compound & system & method & remark & result \\
\hline
gas-phase dissociative electron attachment e⁻ + Si(NEt2)2 → Si(NEt2)⁻ + NEt2 & - & B2GP-PLYP-D3(BJ)//ωB97X-D3(BJ) & not checked against measurements; a ground state's spin is unsure & thermodynamic threshold (T = 0 K) 3.39 eV \\
SnTi$_2$C MAX phase & - & RPBE & not checked against measurements & A$_{FS}$ (sum of spin-up and spin-down) 22.6 Å⁻²; ⟨v$_F$⟩ 5.23 ×10⁵ m/s; g(E$_F$), electronic density of states per atom at the Fermi level 0.461 states/(eV atom) \\
Pt grown pseudomorphically on Ta(100) & - & r²SCAN+rVV10 & this method missed its lab check on wetting & ΔE$_f$ (ML 1) per atom vs. unstrained bulk metal, negative for wetting -1.80 eV; formation energy per atom of monolayer 2 relative to the unstrained bulk metal -0.11 eV; formation energy per atom of monolayer 3 relative to the unstrained bulk metal 0.35 eV; γ(1 ML/substrate) − γ(bare substrate), with μ$_{metal}$ = E$_{bulk}$ -2.65 J/m^2; E$_b$(1 ML) = (E$_{slab}$ + N E$_{atom}$ − E$_{ML}$/slab)/N 7.91 eV; energy of the substrate-capped first monolayer relative to the uncapped overlayer, per film atom 1.20 eV \\
Ru(0001) surface covered by disordered RuO$_2$ with 3.8 OH/nm² (Ru native-oxide model) & MoCl5 adsorbed on a full inhibitor layer of bis(dimethylamino)dimethylsilane (bound by SiMe2(NMe2)2 + H* → SiC4H12N* + C2H7N; 1.9 per nm²), less one molecule per cell,, surface cell area 1.57 nm² & transition-state theory on rev-vdW-DF2//r²SCAN+rVV10 & not checked against measurements; its electronic state is in doubt; one patch of a glass that a learned potential made; with estimated vibrations & activation energy of non-dissociative desorption at 400 °C (Arrhenius) 2.65 eV; log10 of the rate coefficient for molecular desorption in s⁻¹ at 250 °C -6.5; log10 of the rate coefficient for molecular desorption in s⁻¹ at 400 °C -0.8; log10 of the rate coefficient for molecular desorption in s⁻¹ at 550 °C 2.8 \\
the reaction O2* → 2 O* on Ru(0001) precovered with 2.9 C2H5 per nm² & 1.02 nm² cell & RPBE//rev-vdW-DF2 & not checked against measurements; an adsorbed state may be short-lived; it may split as it lands; the search may have missed a lower arrangement of the layer & ΔE$_{rxn}$ (species adsorbed separately) -3.60 eV \\
gas-phase reaction MoOCl3 → MoOCl2 + Cl & - & r²SCAN-D4//PBE0-D3(BJ) & - & bond dissociation energy at 298 K (as an enthalpy) 348.4 kJ mol⁻¹ \\
polar orthorhombic (Pca21) Hf0.5Zr0.5O2 with Se on 3.12% of the anion sites & zero pressure, one Hf$_{16}$Zr$_{16}$O$_{62}$Se$_2$ SQS & DFT-r2SCAN & - & mean static k value at fixed strain 26.1; static dielectric constant along the long a axis at fixed strain 22.6; constant-strain static dielectric constant, b-axis component 26.8; static dielectric constant along the polar c axis at fixed strain 28.9 \\
clean C54-TiSi$_2$(001) & N atom (bonded to 2 C and Hf; one of 2 alike) of intact adsorbed Hf(NMe2)4, surface concentration Γ = 0.64 nm⁻² & PBEsol ΔSCF on r²SCAN+rVV10 geometries & its lab check passed, but had no case like this; the thin slab distorts; the surface is metastable, as it has a lower form & N 1s core-level binding energy (CLBE, Fermi-level reference, aligned to one measured peak) 398.38 eV \\
aqueous conversion of [Ta(H2P2O7)(OH)3(H2O)] (distorted octahedral, singlet, ligand bound by 2 phosphoryl O, protonated at phosphoryl O ×2) to [Ta(H3P2O7)(OH)4(H2O)] (octahedral, singlet, ligand bound by 1 phosphoryl O, protonated at phosphoryl O ×3) & balanced by liquid water; ligand, in any protonation state: pyrophosphate & PBE0-D3(BJ)/SMD//B3LYP-D4 with no outer waters & not checked against measurements & ΔG⦵ at 25 °C 24.2 kJ mol⁻¹ \\
vacancy-compensated Tb-doped Pca2₁ ZrO$_2$, Tb on 6.25% of cation sites and vacancies on 1.56% of O sites & at zero stress, single quasirandom Zr$_{30}$Tb$_2$O$_{63}$ supercell without domain walls, tensor axes: 1 long axis, 3 along P (P = 0 in fluorite) & DFT-r2SCAN & not checked against measurements & piezoelectric coefficient d$_{33}$ -1.1 pm/V; piezoelectric coefficient d$_{31}$ -1.6 pm/V; piezoelectric coefficient d$_{32}$ -3.4 pm/V; piezoelectric coefficient d$_{15}$ -1.3 pm/V; piezoelectric coefficient d$_{24}$ 11.0 pm/V; clamped-film piezoelectric coefficient d33,f along c -2.73 pm/V \\
bare Cu(111) & O atom (bonded to H and C) of intact adsorbed CF3COOH, coverage 1.14 per nm² & PBEsol ΔSCF on r²SCAN+rVV10 geometries & its lab check passed, but had no case like this & O 1s core-level binding energy (CLBE, Fermi-level reference, aligned to one measured peak) 533.56 eV \\
InGaZnO$_4$ with an amorphous structure & O atom (bonded to 3 In; 3.30 Å from the defect) at an O vacancy (charge 0; the missing O was bonded to 3 In and 1 Zn; nearest metals Zn at 1.6 Å, In at 1.6 Å, In at 2.3 Å, In at 2.5 Å and Ga at 3.6 Å) & LAK on r²SCAN geometries & such values missed their lab check; a learned potential made the glass & ¹⁷O quadrupolar coupling constant C_Q 4.36 MHz \\